DFT results

| Compound | Space group | System | Theory | Remark | Effective mass of electrons [mₑ] |
|---|---|---|---|---|---|
| F6InNaSn | P312 | - | DFT (r2SCAN) | - | 0.65 |
| C12H28NiP2Se4 | P21/c | external pressure of 6 GPa | rVV10 | doubtful | 1.90 |